## cubic BaSe (100)/cubic Lu2O3 (100)
r²SCAN+rVV10 results
work of separation: 1.32 J m⁻²
shortest film–substrate distance: 2.49 Å
interface dipole barrier: 0.938 eV

## cubic Co2FeAl (111)/tetragonal MgSb2O6 (001)
r²SCAN+rVV10 results
shortest film–substrate distance: 1.81 Å
interface dipole barrier: -0.961 eV

## tetragonal ScVO4 (101) deposited on cubic Na2Se (110)
r²SCAN+rVV10 with HSE06 band edges results
valence band offset of ScVO4 with respect to Na2Se: -2.25 eV
conduction band offset of ScVO4 with respect to Na2Se: -1.06 eV

## orthorhombic V3WB2 (Amm2)
r2SCAN meta-GGA results
G-modulus: 149 GPa
modulus of elasticity: 378 GPa

## I4/mmm WSi2(101) on Cmcm TiSi2(021), fit 2
r²SCAN+rVV10 results
work of separation: 2.64 J m⁻²
shortest film–substrate distance: 2.22 Å
contact potential difference (CPD): 0.252 eV

## Nb on Ga2AsSb(001)
r2SCAN meta-GGA results
interface energy E_int: 0.314 J m⁻²

## tetragonal RaNdFe2O5 (P4/mmm)
r2SCAN meta-GGA results
remark: 4f moments left out
maximum local moment m_max: 3.59 μ_B
saturation magnetization: 0.00 T
FM stabilisation energy against the most favourable competing order: -163 meV per magnetic atom

## cubic K2O (111) deposited on orthorhombic RbO (011), fit 2
r²SCAN+rVV10 with HSE06 band edges results
valence band offset of K2O with respect to RbO: 0.0434 eV
conduction band offset of K2O with respect to RbO: -0.240 eV

## trigonal TlInTeO6 (P321)
an optimally tuned hybrid with spin-orbit coupling results
theoretical energy band gap: 2.30 eV

## monolayer PdSe2 on Cr(110)
r²SCAN+rVV10 results
remark: the sheet didn't stay whole
rigid work of separation: 5.04 J m⁻²
monolayer–substrate separation: 1.92 Å
contact work function: 5.12 eV
vacuum level shift on adding the 2D layer: 0.163 eV

## P-3m1 MgCl2(0001) on Pnma GeSe(100)
r²SCAN+rVV10 with HSE06 band edges results
valence band offset of MgCl2 with respect to GeSe: -4.09 eV
conduction band offset of MgCl2 with respect to GeSe: 1.58 eV

## cubic GaAs (111)A deposited on rhombohedral InSe (0001), fit 2
r²SCAN+rVV10 with HSE06 band edges results
valence band offset of GaAs with respect to InSe: 1.30 eV
conduction band offset of GaAs with respect to InSe: 1.49 eV

## monoclinic Ta3MoNi2B4 (Cm)
r2SCAN meta-GGA results
net magnetic moment μ: 0.00 μ_B/atom

## In0.625Ga0.375As0.8125P0.1875/In0.4375Al0.5625As on InP(001)
HSE06+SOC results
conduction band offset of In0.4375Al0.5625As with respect to In0.625Ga0.375As0.8125P0.1875: 0.580 eV
valence band offset of In0.625Ga0.375As0.8125P0.1875 with respect to In0.4375Al0.5625As: 0.222 eV
theoretical bandgap of In0.625Ga0.375As0.8125P0.1875: 0.725 eV
theoretical bandgap of In0.4375Al0.5625As: 1.53 eV

## hexagonal Hf4Ta2AlC5 (P63/mmc)
r2SCAN meta-GGA results
E_f: -0.92 eV per atom

## cubic LiBr (100)/orthorhombic Bi2TeO6 (010)
r²SCAN+rVV10 results
work of separation: 0.792 J m⁻²
shortest film–substrate distance: 1.94 Å
interface dipole barrier: -0.614 eV

## P42/mnm MoO2(101) on F-43m GaP(110)
r²SCAN+rVV10 with HSE06 band edges results
remark: this method failed a lab check: a barrier's change between two metals on one substrate
n-type Schottky barrier height: 1.04 eV
p-type Schottky barrier height: 1.17 eV

## cubic MgHf3N (Pm-3m)
r2SCAN meta-GGA results
bulk modulus B: 144 GPa

## cubic LuRh2 (100)/cubic LiCl (100) stack
r²SCAN+rVV10 with HSE06 band edges results
remark: this method failed a lab check: a barrier's change between two metals on one substrate
n-type Schottky barrier height: 2.88 eV
p-type Schottky barrier height: 5.01 eV

## cubic CeO2 (110) deposited on tetragonal CuAlSe2 (110)
r²SCAN+rVV10 with HSE06 band edges results
valence band offset of CeO2 with respect to CuAlSe2: -2.05 eV
conduction band offset of CeO2 with respect to CuAlSe2: -0.877 eV

## cubic NaBr (100)/rhombohedral RbHoSe2 (10-11)
r²SCAN+rVV10 results
work of separation: 0.238 J m⁻²
shortest film–substrate distance: 2.84 Å
interface dipole barrier: 0.583 eV

## cubic PbTe (100) deposited on cubic Lu2O3 (100)
r²SCAN+rVV10 with HSE06 band edges results
valence band offset of PbTe with respect to Lu2O3: 2.82 eV
conduction band offset of PbTe with respect to Lu2O3: -2.51 eV

## tetragonal Nb5Si3 (110)/cubic GeTe (110) stack
r²SCAN+rVV10 with HSE06 band edges results
remark: this method failed a lab check: a barrier's change between two metals on one substrate
n-type Schottky barrier height: 0.294 eV
p-type Schottky barrier height: -0.0125 eV

## mu-Ta6Ni7
r2SCAN meta-GGA results
net magnetic moment μ: 0.00 μ_B/atom